r²SCAN+rVV10 run on hexagonal Au3CuNbAs3 [P-6m2, hexagonal] finished: density = 11.15 g/cm³, energy above competing phases = 250 meV/atom, cohesive energy = 3.95 eV/atom, states at Fermi level = 0.38 per eV per atom
rev-vdW-DF2 run on monoclinic Nb2TaTe5 [C2/m, monoclinic] finished: density = 8.17 g/cm³, states at Fermi level = 0.49 per eV per atom
r²SCAN+rVV10 run on monoclinic MgLi2SiTe4 [C2/m, monoclinic] finished: density = 4.15 g/cm³, cohesive energy = 3.08 eV/atom
r²SCAN+U run on cubic NiCs2F6 [Fm-3m, cubic] finished: density = 4.14 g/cm³, energy above competing phases = -108 meV/atom
r2SCAN meta-GGA run on orthorhombic PtBaAs2O5 [Pnma, orthorhombic] finished: density = 5.72 g/cm³, cohesive energy = 4.78 eV/atom
r²SCAN+U run on monoclinic V2HfO5 [C2/c, monoclinic] finished: density = 6.60 g/cm³, energy above competing phases = 65 meV/atom
r2SCAN meta-GGA run on GeRu2O6 [P21/c] finished: density = 6.76 g/cm³, energy above competing phases = 7 meV/atom, cohesive energy = 5.12 eV/atom, states at Fermi level = 0.22 per eV per atom
r2SCAN meta-GGA run on monoclinic Zr4Sb2O13 [C2/c, monoclinic] finished: density = 6.08 g/cm³, energy above competing phases = 19 meV/atom, cohesive energy = 6.28 eV/atom
r2SCAN meta-GGA run on tetragonal TiMn2Si [I4/mmm, tetragonal] finished: density = 6.43 g/cm³, energy above competing phases = 99 meV/atom, cohesive energy = 4.35 eV/atom, states at Fermi level = 0.55 per eV per atom
r2SCAN meta-GGA run on orthorhombic Ga5Co6Ge [Cmmm, orthorhombic] finished: density = 9.17 g/cm³, energy above competing phases = 24 meV/atom, cohesive energy = 4.02 eV/atom, states at Fermi level = 0.26 per eV per atom
r²SCAN+rVV10 run on CaTlInSb2 [R-3m] finished: density = 6.15 g/cm³, energy above competing phases = 83 meV/atom, cohesive energy = 3.00 eV/atom, states at Fermi level = 0.11 per eV per atom
r2SCAN meta-GGA run on rhombohedral Ta3GaN6 [R-3, rhombohedral] finished: density = 10.25 g/cm³, cohesive energy = 6.57 eV/atom
r²SCAN+rVV10 run on monoclinic GaHgTe2I [Cm, monoclinic] finished: density = 6.29 g/cm³, energy above competing phases = 14 meV/atom, cohesive energy = 2.40 eV/atom
r²SCAN+rVV10 run on rhombohedral InPtS4 [R-3m, rhombohedral] finished: density = 5.96 g/cm³, energy above competing phases = 191 meV/atom, cohesive energy = 3.87 eV/atom, states at Fermi level = 0.60 per eV per atom
r²SCAN+rVV10 run on rhombohedral MoCdTe2 [R-3m, rhombohedral] finished: density = 7.53 g/cm³, energy above competing phases = 263 meV/atom, cohesive energy = 3.21 eV/atom, states at Fermi level = 0.13 per eV per atom
r2SCAN meta-GGA run on MgMn4Ge3 [Cmmm] finished: density = 5.78 g/cm³, energy above competing phases = 105 meV/atom, cohesive energy = 3.41 eV/atom, states at Fermi level = 0.26 per eV per atom
r2SCAN meta-GGA run on triclinic Hf2GaO4 [P-1, triclinic] finished: density = 9.06 g/cm³, energy above competing phases = 95 meV/atom, cohesive energy = 7.01 eV/atom, states at Fermi level = 0.05 per eV per atom
r2SCAN meta-GGA run on orthorhombic Ni3Fe13 [Amm2, orthorhombic] finished: density = 8.07 g/cm³, energy above competing phases = 15 meV/atom, cohesive energy = 4.70 eV/atom, states at Fermi level = 0.67 per eV per atom
r2SCAN meta-GGA run on orthorhombic Cu5BaAs3 [Cmcm, orthorhombic] finished: density = 7.29 g/cm³, energy above competing phases = 8 meV/atom, cohesive energy = 3.71 eV/atom, states at Fermi level = 0.36 per eV per atom
r2SCAN meta-GGA run on triclinic WSnSr2O6 [P-1, triclinic] finished: density = 6.36 g/cm³, energy above competing phases = 52 meV/atom, cohesive energy = 5.81 eV/atom
r2SCAN meta-GGA run on tetragonal PtCo2Sc [P4mm, tetragonal] finished: density = 10.34 g/cm³, energy above competing phases = 114 meV/atom, cohesive energy = 5.34 eV/atom, states at Fermi level = 0.64 per eV per atom
r²SCAN+U run on monoclinic Ru2O6S [P21/c, monoclinic] finished: density = 5.61 g/cm³, energy above competing phases = 17 meV/atom
r2SCAN meta-GGA run on LaTiVO6 [P-1], no spin finished: density = 4.38 g/cm³, cohesive energy = 6.64 eV/atom
r²SCAN+rVV10 run on CuCo2Se3 [P2/m] finished: density = 7.24 g/cm³, energy above competing phases = 81 meV/atom, cohesive energy = 3.95 eV/atom, states at Fermi level = 0.24 per eV per atom